Simulation summary

According to r2SCAN+rVV10 with HSE06 band edges, ZrSe2 on PtTe2 (remark: unreliable, as it has next to no gap; this method failed a lab check: barrier for holes) has a hole barrier from the lower sheet into the upper of 1.168 eV.